Computed values

1. hydroxylated m-HfO2(001) (7.6 bridging OH nm⁻²), recoil ejection of Hf from the surface, kick along the outward normal to the Hf atom, which has 6 Hf-O bonds to the surface and lies 1.70 Å below the highest atom, 1.06 nm² cell at 0 K, one trajectory after a recoil of 12.63 eV, the departing fragment being the kicked atoms with any ligands that hung on them, less any that have broken away: r²SCAN molecular dynamics (remark: may be off, as the trajectory didn't conserve energy well) force pulling the departing fragment back at t = 199.25 fs 1.50 eV/Å, force pulling the departing fragment back at t = 249.91 fs 3.56 eV/Å, force pulling the departing fragment back at t = 318.91 fs -3.45 eV/Å, force pulling the departing fragment back at t = 383.41 fs -0.76 eV/Å, force pulling the departing fragment back at t = 449.41 fs 1.54 eV/Å, force pulling the departing fragment back at t = 528.91 fs -0.76 eV/Å